DFT results

compound	symmetry	method	result
FeNi$_4$Pt$_4$	I4/mmm	r²SCAN	μ_0M_s 0.79 T; P(E$_F$) -55 %
Y2Al3	Fdd2	r²SCAN	μ_0M_s 0.018 T; P(E$_F$) 13 %
Ac2Rh	R-3m	r2SCAN+rVV10	μ_0M_s 0.033 T; P(E$_F$) -3 %
Yb2AlSbO6	I4/m, #87	r²SCAN	μ_0M_s 0.019 T; P(E$_F$) -91 %
Fe$_2$Ge$_4$InY$_4$	C2/m	r²SCAN	μ_0M_s 0.26 T; P(E$_F$) -26 %
InV2O5	Cmcm	r2SCAN+U	μ_0M_s 0.36 T; P(E$_F$) 100 %
N$_2$PuSr	R$\bar{3}$m	r²SCAN	μ_0M_s 0.71 T
La$_2$RhY	Cmcm	r²SCAN	μ_0M_s 0.046 T; P(E$_F$) -10 %
La$_5$O$_{12}$Pd$_2$	C2/m	r²SCAN	μ_0M_s 0.040 T; P(E$_F$) -88 %
AsCrNi$_{14}$	P4/mmm	r²SCAN	μ_0M_s 0.32 T; P(E$_F$) -77 %
AgSc$_6$Te$_2$	P$\bar{6}$2m	r²SCAN	μ_0M_s 0.029 T; P(E$_F$) -5 %
BiRhSr$_4$	C2/c	r²SCAN	μ_0M_s 0.010 T; P(E$_F$) -9 %
F$_8$Na$_2$NpPb	Pmmm	r²SCAN	μ_0M_s 0.20 T
CoPdPt$_4$	P4/mmm	r²SCAN	μ_0M_s 0.49 T; P(E$_F$) -38 %
Al$_6$CaFe$_6$	Immm	r²SCAN	μ_0M_s 0.75 T; P(E$_F$) -8 %
Cu$_3$LaO$_{12}$Rh$_4$	Im$\bar{3}$	r2SCAN+U	μ_0M_s 0.33 T; P(E$_F$) -89 %
BaCa4Mg2	Cmmm	r²SCAN	μ_0M_s 0.034 T; P(E$_F$) 7 %
CoNi$_{14}$Rh	Amm2	r²SCAN	μ_0M_s 0.88 T; P(E$_F$) -75 %
Fe$_5$Ti$_3$	P4/mmm	r²SCAN	μ_0M_s 0.83 T; P(E$_F$) -20 %
O3-type CrNaS$_2$	R$\bar{3}$m	r²SCAN	μ_0M_s 0.49 T
Hf$_2$PtV	P4/mmm	r²SCAN	μ_0M_s 0.31 T; P(E$_F$) -44 %
Ni8Pt2Sn	C2/m	r²SCAN	μ_0M_s 0.42 T; P(E$_F$) -65 %
Co$_3$Mn$_3$S$_8$	R$\bar{3}$m	r²SCAN	μ_0M_s 0.20 T; P(E$_F$) 77 %
La2Sb	P4/nmm	r2SCAN+rVV10	μ_0M_s 0.082 T; P(E$_F$) 16 %
Fe$_4$MnTi	F$\bar{4}$3m	r²SCAN	μ_0M_s 1.71 T; P(E$_F$) 69 %
IrSc$_3$Zr	C2/m	r²SCAN	μ_0M_s 0.042 T; P(E$_F$) 14 %
CrI$_4$K$_2$	I4/mmm	r2SCAN+U+rVV10	μ_0M_s 0.17 T; P(E$_F$) 100 %
InPd$_{12}$Pt$_3$	P4/mmm	r²SCAN	μ_0M_s 0.15 T; P(E$_F$) -33 %
Cl$_8$Cu$_2$NaTe	P$\bar{1}$	r2SCAN+rVV10	μ_0M_s 0.040 T
Br$_6$Cs$_2$PuSc	Fm$\bar{3}$m	r2SCAN+rVV10	μ_0M_s 0.23 T; P(E$_F$) 100 %
AsCeNpO	P2$_1$	r2SCAN+rVV10	μ_0M_s 0.72 T; P(E$_F$) 46 %
Cl$_2$EuF$_{12}$Ra$_6$	P$\bar{6}$	r²SCAN	μ_0M_s 0.19 T